Simulation summary

r²SCAN+SOC gives the In_Ge defect (next to 3 Ge, 5 Mo and 2 Si) in monoclinic Mo3Ge4Si2 (C2/m, monoclinic) (1 in 12) (remark: doubtful: it includes the strain energy of another functional's geometry) a substitution energy of 1.05 eV. optB88-vdW gives the Pt_Nb defect (site 1 of 2) in beta-BiNbO4 (1 in 4) (remark: doubtful: it includes the strain energy of another functional's geometry) a substitution energy of 8.31 eV. PET-OMat-S+D3(BJ) (machine-learned potential) predicts that Ge substituting for Ta in ZrTaN3 (Pnma) (1 in 8) has a substitution energy of 5.15 eV. DFT (PBEsol) predicts that the Mg_Mn defect in tetragonal CrMnAs (P4/nmm, tetragonal) (1 in 8) has a substitution energy of 0.08 eV.